DFT results

Within r2SCAN+rVV10, ordered W0.5Mo0.5Te2 (#31) is found to have an atomic volume of 26 Å^3/atom.
Within LDA, a neutral vacancy on the In sublattice in ordered In0.5Ga0.5S (#187) (32-atom supercell) (remark: doubtful) is found to have a total spin moment ms of the cell of 0.000 μ_B and a largest on-site spin moment of 0.000 μ_B.
Within MACE-MPA-0 (machine-learned potential), a (100)-oriented surface of Cd2ZnS2Se (#44) (film thickness 4.1 Å) is found to have a γ_surf of 0.2 J/m².
Within vdW-DF-cx, a neutral Mo-on-Te antisite (site 3 of 3) in Mo2SeTe3 (P3m1) (24-atom cell, from the pure elements) (remark: doubtful: it includes the strain energy of another functional's geometry) is found to have a defect formation energy of 4.1 eV.
A (100)-oriented surface of PdAuSn8 (#21) (film thickness 6.6 Å) was studied in PBE, where its nearest-neighbor distance averaged over all atoms equals 2.817 angstrom, its distance between the top and bottom atomic planes of the slab equals 4.458 angstrom and its shortest interatomic contact equals 2.731 angstrom.
Within PET-OMat-S+D3(BJ) (machine-learned potential), a neutral vacancy on the N sublattice (site 8 of 8) in SnGe2Si3N8 (#6) (28-site supercell, all Δμ = 0 relative to the elemental phases) is found to have a defect formation energy of 3.6 eV.
Within PBE, a neutral W-on-Hf antisite (3-fold site) in Hf2W2AlC3 (P-3m1) (48-atom cell) is found to have an average DOS within approximately ±0.4 eV of the Fermi level of 0.367 states/eV per atom.
The (10-10) surface of TiMoN2 (P-3m1) (4.9 Å film) was studied in r2SCAN+SOC, where its calculated band gap equals 0.0 eV.
A (111)-oriented surface of K2PtCl6-type Rb2WCl6 (film thickness 22.7 Å) was studied in PBE, where its average DOS within approximately ±0.2 eV of the Fermi level equals 1.210 states/eV per atom.
Within SevenNet-0 (machine-learned potential), Mg3In2SiO8 (#8) is found to have a K0 of 136 GPa.
Within SCAN, a neutral vacancy on the In sublattice (site 1 of 2) in InAl2Sb3 (#1) (24-site supercell, all Δμ = 0 relative to the elemental phases) (remark: doubtful: it includes the strain energy of another functional's geometry) is found to have a defect formation energy of 2.8 eV.
ordered GaP0.5As0.5 (#156) was studied in PET-OMAD-S (machine-learned potential), where its E_f equals -0.3 eV atom⁻¹.
Within PBE, a neutral vacancy on the Te sublattice (next to 3 Ge) in a sheet of GST124 (28-site supercell, all Δμ = 0 relative to the elemental phases) is found to have a defect formation energy of 1.7 eV.
A two-dimensional structure of InAlS3 (#8) (3-layer slab) was studied in r2SCAN+D3(BJ) (remark: doubtful), where its ionization potential equals 6.8 eV.
Within PET-OMAD-S (machine-learned potential), GeSi2C2Sn (#119) is found to have an E_f of 0.4 eV atom⁻¹.
Lu4SO5 (#5) was studied in HSE06@PBE, where its calculated band gap equals 4.9 eV.
Within PBE+D3(BJ), a two-dimensional structure of Janus SnSSe (2-layer slab) (remark: doubtful) is found to have an electron affinity (EA) of 5.1 eV.
barium (#225) was studied in r2SCAN, where its average DOS within approximately ±0.2 eV of the Fermi level equals 1.456 states/eV per atom and its average Fermi velocity equals 2.243 10⁵ m/s.
ordered PdGe0.5Si0.5 (#26) was studied in PBEsol, where its atomic volume equals 15 Å^3/atom.
Within PET-MAD-S 1.6 (machine-learned potential), a (010)-oriented surface of InGaAlBSb4 (#8) (film thickness 10.7 Å) is found to have a γ_surf of 0.4 J/m².
Within LDA, a neutral O vacancy in cubic ReO3 (Pm-3m) (32-atom cell, Re-rich) (remark: doubtful: it includes the strain energy of another functional's geometry) is found to have a defect formation energy of 2.4 eV.
Within r2SCAN, Hf3Zr2N5 (C2/m) is found to have a cell length a of 5.562 angstrom, a b-axis lattice constant of 3.217 angstrom and a lattice constant c of 13.30 angstrom.
A Zn atom occupying an Al lattice site (9-fold site) in Mn3Ir2Al3 (#187) (with 8.33% zinc) was studied in PBE, where its cell length a equals 4.258 angstrom, its lattice constant c equals 7.827 angstrom, its ⟨d⟩ from the doped site to its 9 NNs equals 2.670 angstrom and its atomic volume change ΔΩ/Ω0 equals 0.690 %.
A neutral vacancy on the Mg sublattice (site 1 of 4) in ordered MgSe0.75Te0.25 (#8) (32-atom supercell) was studied in PBEsol (remark: doubtful: the moment doesn't fit the electron count, so bands are partly filled on this k-mesh), where its total spin moment ms of the cell equals 1.495 μ_B and its largest on-site spin moment equals 0.262 μ_B.
Within HSE06@PBE, a (10-10)-oriented surface of wurtzite Si0.5Ge0.5 (#186) (slab thickness 10.1 Å, H-passivated) is found to have an ionization potential of 4.8 eV.
Within LDA, a P atom occupying a S lattice site (next to 3 Ta) in TaMoS2Se2 (#156) (1-in-8 replacement) is found to have an average DOS within approximately ±0.4 eV of the Fermi level of 0.365 states/eV per atom.
Within r2SCAN+D3(BJ), a two-dimensional structure of HfSn2S5Se (#8) (thickness 1 layer) (remark: doubtful) is found to have an electron affinity (EA) of 5.6 eV.
The (11-20) surface of Al2PSb (R3m) (4.1 Å film) was studied in PBE, where its γ_surf equals 0.5 J/m².
Within PBE+D3(BJ), ordered GaSe0.5S0.5 (#186) is found to have a calculated band gap of 1.2 eV.
A Br atom occupying a S lattice site in Sb2SSeTe (#160) (biaxial ε∥ = -1.5% on (0001), doping level 1/7) was studied in r2SCAN+D3(BJ) (remark: doubtful: it includes the strain energy of another functional's geometry), where its energy of substitution equals 0.6 eV.
Within HSE06, BaSrHfZrO6 (#47) (remark: doubtful: it includes the strain energy of another functional's geometry) is found to have a mixing enthalpy with respect to P4/mmm Ba2HfZrO6 and P4/mmm Sr2HfZrO6 of 1.429 meV per atom.
A neutral P-on-Mo antisite defect in MoNiP (#189) (27-atom supercell) was studied in revPBE, where its average DOS within approximately ±0.4 eV of the Fermi level equals 0.572 states/eV per atom.